HSE06+D3 gives an atomically thin sheet of SrS2O6 (space group #146) (3-layer slab) an ionization potential of 9.05 eV.
SCAN+rVV10 gives a sheet of MgPb2I6 (space group C2/m) (3 layers) an ionization potential of 6.36 eV.
DFT (PBEsol) gives the (100) surface of Ga2AlSb3 (space group Cmc21) (6.5 Å film) an ionization potential of 4.97 eV.
r2SCAN meta-GGA gives a PbCs2Cl2At2(100) slab (space group #139) (11.3 Å thick film) an ionization potential of 5.41 eV.
r2SCAN meta-GGA predicts that a Pb5STe4(010) slab (space group #12) (6.7 Å thick film) has an ionization potential of 4.49 eV.
r2SCAN meta-GGA gives the (100) surface of La2NBi (space group P4/nmm) (9.5 Å film) an ionization potential of 3.04 eV.
TM gives a ZnCsAs(010) slab (space group #12) (6.3 Å thick film) an ionization potential of 3.55 eV.
DFT (PBEsol) gives a Si(010) slab (space group #12) (7.7-Å-thick slab passivated with hydrogen) an ionization potential of 5.37 eV.
DFT (PBEsol) gives a Bi3CuO6(110) slab (space group #10) (6.3 Å thick film) an ionization potential of 5.23 eV.
rVV10 gives an atomically thin sheet of CrSCl (space group #59) (2-layer slab) an ionization potential of 6.31 eV.
mBEEF predicts that an Ag2MgGeTe4(100) slab (space group #121) (15.8 Å thick film) has an ionization potential of 5.96 eV.
HSEsol gives a Ru3Ti2Sb2(11-20) slab (space group #160) (4.4 Å thick film) an ionization potential of 4.53 eV.